crystal  symmetry  system  functional  remark  result
wurtzite GaN  P63mc  As on N's site next to F on N's site, net spin 1 μB at charge +1 and 0 μB at charge 0  HISS  one charge is never the lowest (negative U); such values missed their lab check  emission linewidth at 0 K for hole capture by the 0 charge state 0.45 eV
the reaction SiH3Cl* → SiH2Cl* + H* on Si-terminated MnP-type RhSi(011) (axes b < a < c) precovered with 4.4 PF3 per nm²  -  1.58 nm² cell  RPBE//rev-vdW-DF2  an adsorbed state may be short-lived; the reactant is unbound in this method, so this means little  barrier height from the adsorbed reactant to the transition state 0.72 eV
amorphous Ga-Zn oxide (Ga:Zn = 5:1)  -  O atom (bonded to 2 Ga and 1 Zn; 3.04 Å from the defect) at interstitial H (charge -1; as a hydroxyl; nearest metals Ga at 2.4 Å, Zn at 2.5 Å, Zn at 2.5 Å, Ga at 2.6 Å and Ga at 2.7 Å)  LAK on r2SCAN geometries  such values missed their lab check; a learned potential made the glass; metals trap two of the electrons; includes a lasting rearrangement of the glass  ¹⁷O quadrupolar coupling constant C_Q 4.62 MHz
monoclinic ZrO2  P21/c  Co on Zr's site, charge +2, spin 5/2, about C1 symmetry, nucleus: O with 1 Co at 2.18 Å and 2 Zr at 2.25 to 2.30 Å, 2.18 Å from the atom with the most spin  DD-PBE0 on HSE06 geometries  a lower, rearranged state exists; the ground state is unsure  isotropic ¹⁷O hyperfine constant A_iso -19.3 MHz; ¹⁷O dipolar hyperfine coupling T (A∥ = a_iso + 2T) -23.8 MHz; oxygen-17 quadrupole coupling constant (QCC) -14.0 MHz; spin-up minus spin-down electron count in the atom's Voronoi cell 0.973 electrons
GaSb (F-43m) with 6.25% of the Ga atoms replaced by Be (1.1×10²¹ cm⁻³)  -  periodic array of neutral dopants, at the undoped r2SCAN+rVV10 lattice, no spin-orbit coupling  TASK on r2SCAN geometries  not checked against measurements  calculated band gap Eg of the undoped host 0.889 eV
CH2CH2OH adsorbed on Mo(110) precovered with 1.1 PhMe per nm²  -  1.75 nm² cell  RPBE//rev-vdW-DF2  the same calculation in rev-vdW-DF2 missed its lab check on clean surfaces  energy of formation from CH4(g), H2O(g) and H2(g) 2.26 eV
the first transition state in the aqueous cleavage of the Si-N bond of Si(OH)3-NH2 (a cluster model of silicon nitride) by HF  -  6 further explicit waters, etchant at 1 mol/L, associative path; at this point: Si-F forms  ωB97M-V/SMD//B3LYP-D4  -  Wiberg bond order between the central Si and the leaving N 0.53; IAO atomic charge at the Si centre 1.90 e; q_IAO(leaving N) -0.79 e; Wiberg bond index of the forming Si–F bond 0.14
F-terminated bixbyite Y2O3(111) (fluorinated, 3.1 bridging F nm⁻²) with an additional 4.1 HF nm⁻² adsorbed  -  removal of one surface atom as H2O(g), 1.94 nm² cell  RPBE//r2SCAN+rVV10  not checked against measurements; a rebuilt layer, which a real surface needn't reach; an upper bound  energy cost of removal at the easiest site found, with any ligands abstracted from the surface 0.85 eV
3C-silicon carbide  -  Mg_Si center, 3C polytype, charge +1, spin 3/2, about Td symmetry, nucleus: Si with 4 C at 1.88 to 1.89 Å, 3.42 Å from the atom with the most spin, mean of 12 alike  r2SCAN on HSE06 geometries  -  spin-up minus spin-down electron count in the atom's Voronoi cell -0.002 electrons
gaseous InMePh  -  name: methyl(phenyl)indium  binary-encounter-Bethe (BEB) theory on G0W0 levels//ωB97X-D3(BJ)  not checked against measurements  electron collisional ionisation rate coefficient in a Maxwellian plasma with kT_e = 2 eV 1.3e-15 m³/s; electron collisional ionisation rate coefficient in a Maxwellian plasma with kT_e = 3 eV 7.6e-15 m³/s; electron collisional ionisation rate coefficient in a Maxwellian plasma with kT_e = 5 eV 3.9e-14 m³/s; electron collisional ionisation rate coefficient in a Maxwellian plasma with kT_e = 10 eV 1.8e-13 m³/s
rutile (titanium dioxide)  -  Co_Ti center, charge 0, spin 1/2, about C1 symmetry, nucleus: Ti with 6 O at 1.88 to 2.01 Å, 3.5 Å from the atom with the most spin  DD-PBE0 on HSE06 geometries  a lower, rearranged state exists  spin-up minus spin-down electron count in the atom's Voronoi cell -0.001 electrons
dissociation of adsorbed Si2H6 into adsorbed SiH3SiH2 and H on the Cl-covered, Si-terminated NiSi2(111) surface (9.5 Cl nm⁻²)  -  1.15 nm² cell  RPBE//rev-vdW-DF2  not checked against measurements; the surface itself rearranges; the layer rearranges into a higher form than its reference, and a lower one may exist  surface reaction energy ΔE, each adsorbate in its own cell 1.64 eV
a bilayer of WSSe (S-W-Se from the bottom) on WSSe (Se-W-S from the bottom) in AbA BcB stacking  -  at +4% biaxial strain, sites lettered from the bottom, anions in capitals  LDA  not checked against measurements  energy of the valence band top measured from the vacuum level above -4.570 eV; conduction band edge with respect to the vacuum level above the slab -4.263 eV
the aqueous cleavage of the Si-H bond of Si(SiH3)3-H (a cluster model of silicon) by F⁻  -  6 further explicit waters, etchant at 1 mol/L, associative path  ωB97M-V/C-PCM//B3LYP-D4  this method missed its lab check  reactant-complex free energy at 25 °C, referenced to the free reactants 30.1 kJ/mol; Gibbs free energy of the first transition state (Si-F bond formation) relative to the separated reactants at 25 °C 58.4 kJ/mol; ΔG(separated reactants → intermediate adduct) at 25 °C 55.6 kJ/mol; Gibbs free energy ΔG at 25 °C of the second transition state, in which the Si–H bond breaks and hydrogen is transferred, referenced to infinitely separated reactants 118.7 kJ/mol; ΔG of the product complex vs. separated reactants (25 °C) -4.0 kJ/mol
C diffusion along the coincidence interface of Mo(110) with Ti-terminated TiN(111)  -  matched at 14:13 surface cells, rotated by 0.8°, TiN strained by 0.2% and -2.7%  r2SCAN  this method missed its lab check; an idealized interface  excess energy of C on a substitutional site over the most favorable C configuration there 2.90 eV; relative energy of interstitial C, referenced to the most stable C state there 0.00 eV
amorphous Ga2O3  -  O atom (bonded to 3 Ga; 2.68 Å from the defect) (the lower in coupling of 2 such) at an O vacancy with one H 2.5 Å away (charge -1; as H on metal; the missing O was bonded to 3 Ga; the metals nearest to the vacant site are Ga at 1.1 Å, Ga at 1.6 Å, Ga at 2.5 Å, Ga at 3.1 Å and Ga at 3.4 Å)  r2SCAN  such values missed their lab check; a learned potential made the glass; metals trap two of the electrons  ¹⁷O quadrupolar coupling constant C_Q -6.16 MHz; ηQ 0.70
alpha-Al2O3  R-3c  interstitial W, net spin 1 μB at charge +3 and 2 μB at charge +2, in a metastable form at charge +3  r2SCAN  one charge is never the lowest (negative U); the same atoms are lower as another defect; such values missed their lab check  E_rel (q = +3, from the q = +2 geometry) 1.09 eV; Huang–Rhys factor S for relaxation in charge state +3 from the geometry of charge state +2 12; accepting-mode phonon energy ħΩ for charge state +3, along the +3/+2 configuration coordinate 81 meV; E_rel (q = +2, from the q = +3 geometry) 1.12 eV; Huang–Rhys factor S for relaxation in charge state +2 from the geometry of charge state +3 12; accepting-mode phonon energy ħΩ for charge state +2, along the +3/+2 configuration coordinate 81 meV
OH-covered monoclinic HfO2(-111) (2.3 terminal OH nm⁻², 2.3 bridging OH nm⁻²)  -  band of the antisymmetric C-H stretch of CH3 bonded to S (2 modes per cell) at the reacting site after the step OH* + MeSO3H → O3SMe* + H2O, 1.3 nm² cell  r2SCAN+rVV10  not checked against measurements; the product may have lower forms  integrated IR absorption intensity per cell, polarised along the surface normal 0.0 km/mol
W  Im-3m  randomly placed Ag atoms on W sites, 6.0 per 100 lattice sites, atoms at rest, averaged over directions  PBEsol + Kubo-Greenwood  spin-orbit coupling, which is left out, would probably raise it  ρ0 42.3 μΩ·cm; ρ_res/c (c = defect concentration) 7.0 μΩ cm per % of sites
AlCl3(ads) on (Al,Rh)-terminated RhAl(110) with preadsorbed Al (15.8 nm⁻²)  -  1.01 nm² cell  RPBE//rev-vdW-DF2  the same calculation in rev-vdW-DF2 missed its lab check on clean surfaces; the surface itself rearranges  adsorption energy (negative values indicate binding) -1.11 eV
Rh–ring bond cleavage in Rh(cyclo[CCHCHCHCH])(C2H4)2* on Rh(100) to give adsorbed Rh(C2H4)2 and adsorbed cyclo[CCHCHCHCH]  -  -  r2SCAN+rVV10//rev-vdW-DF2  this method puts whole depositions too far uphill; an adsorbate's ring lies on the surface, and has nearly left its metal  surface reaction energy ΔE, each adsorbate in its own cell 0.14 eV
protonolysis reaction Si(OCH3)2(OH)2(g) + H2O(g) → Si(OCH3)(OH)3(g) + CH3OH(g)  -  -  ωB97M-V//ωB97X-D3(BJ)  -  ΔH of reaction at 298 K 3.5 kJ/mol; reaction free energy ΔG at 100 °C and 1 bar -2.1 kJ/mol; reaction free energy ΔG at 200 °C and 1 bar -4.2 kJ/mol; reaction free energy ΔG at 300 °C and 1 bar -6.3 kJ/mol; reaction free energy ΔG at 400 °C and 1 bar -8.6 kJ/mol
dimerized Si(100) (2×1) fully covered by OH/H pairs, one per dimer, with the OH groups in line along one side of the row  -  C atom (in C16H41HfN4; bonded to 3 H and C; one of 8 alike) of reacted Hf(NEt2)4 (turned into C16H41HfN4 (with H from the slab, on O)), coverage 0.42 per nm²  r2SCAN ΔSCF on r2SCAN+rVV10 geometries  not checked against measurements; the surface is metastable, as it has a lower form; other products may be lower  core-level C 1s binding-energy shift (relative to C bonded to 3 H and C in gaseous Hf(NEt2)4) -0.42 eV; initial-state part of the C 1s shift (relative to C bonded to 3 H and C in gaseous Hf(NEt2)4) 0.35 eV; final-state (screening) part of the C 1s shift (relative to C bonded to 3 H and C in gaseous Hf(NEt2)4) -0.77 eV
Zn on Al's site near the interface of amorphous Al2O3 on amorphous In3GaZn2O8  -  0.7 Å into the amorphous Al2O3 from interface 2, at a site bonded to 5 O  HSE06  one site in one model; this method missed its lab check  17O isotropic hyperfine interaction at the main spin-bearing atom, charge state 0 -26.0 MHz
hexagonal lanthanum oxide  -  Y_La-O_i, charge 0, at a 6-fold site of O, C1 symmetry, local vibrational mode: the only one, mainly a stretch of O-O  r2SCAN  its lab check passed, but had no case like this  isotopic shift in harmonic frequency when the defect's ¹⁶O is replaced by ¹⁸O -26.2 1/cm; isotopic shift in harmonic frequency on substituting ¹⁸O for ¹⁶O at a site 1.46 Å from the defect's O -25.8 1/cm
surface reaction Si2Cl6(ads) → SiCl2SiCl3(ads) + Cl(ads) on Co/Si-terminated CoSi(100) initially covered with CH2CHCH2 at 2.6 per nm²  -  1.17 nm² cell  harmonic transition-state theory on rev-vdW-DF2  this method missed its lab check on clean surfaces' barriers; may be too fast, as any rise to the separated fragments isn't counted  base-10 logarithm of the reaction probability per incident gas molecule at 300 °C, if not blocked by the layer 0.0
amorphous Ga-Zn oxide (Ga:Zn = 2:1)  -  13 non-hydroxyl O atoms (those within 4 Å of the defect) at interstitial H (charge -1; as a hydroxyl; nearest metals Ga at 2.4 Å, Ga at 2.6 Å, Ga at 2.9 Å, Zn at 3.0 Å and Ga at 3.1 Å)  r2SCAN  not checked against measurements; a learned potential made the glass; metals trap two of the electrons; without the cell's charged background, about 0.2 eV higher per unit of positive charge  mean O 1s ΔBE (initial state, same atoms, defective minus defect-free) -0.09 eV
germanium (Ge)  Fd-3m  ordered alloy with Sn substituting for 1 of 16 Ge atoms, neutral Ge15Sn cell of symmetry R3m, in tension along [111], other stresses relaxed  r2SCAN  -  shortest interatomic distance d(Ge–Ge) at the highest stress for pairs that were neighbours before straining 2.49 angstrom; maximum Ge-Ge distance at maximum stress among pairs that are neighbors at zero strain 2.97 angstrom; shortest interatomic distance d(Ge–Sn) at the highest stress for pairs that were neighbours before straining 2.66 angstrom; longest Ge-Sn distance at maximum stress among pairs that are neighbours in the undeformed lattice 2.89 angstrom
reaction CCCCC* → CCC* + C2* on Al/Cu-terminated θ-CuAl2(101)  -  -  RPBE//rev-vdW-DF2  the surface itself rearranges  barrier height from the adsorbed reactant to the transition state 1.82 eV
gallium arsenide (GaAs)  F-43m  Mn dopant on the Ga sublattice at the As-core Lomer dislocation (pure edge), Burgers vector 1/2⟨110⟩, line along ⟨110⟩, glide plane (001), core structure: 5/7 ring, one defect per 16.0 Å of line  r2SCAN  not checked against measurements; the crystal between the cell's cores is strongly sheared  ε(0/-1) − E_VBM in the bulk 0.11 eV
V_S–F complex near the a-HfO2/1L-WS2 interface  -  1.5 Å into the monolayer WS2 from interface 1  HISS  one site in one model; includes a wider rearrangement of the stack; its depth differs with its charge; the same calculation in HSE06 missed its lab check  ε(0/-2) − E_VBM (monolayer WS2) 1.89 eV
the gas-phase ligand exchange RuOF4 + SiCl4 → RuOClF3 + SiCl3F  -  -  transition-state theory with Eckart tunneling on PW6B95-D3(BJ)//ωB97X-D3(BJ)  not checked against measurements  log10 of the high-pressure-limit rate constant (cm³ molecule⁻¹ s⁻¹) at 100 °C -22.8; log10 of the high-pressure-limit rate constant (cm³ molecule⁻¹ s⁻¹) at 200 °C -21.1; log10 of the high-pressure-limit rate constant (cm³ molecule⁻¹ s⁻¹) at 300 °C -20.0; log10 of the high-pressure-limit rate constant (cm³ molecule⁻¹ s⁻¹) at 400 °C -19.1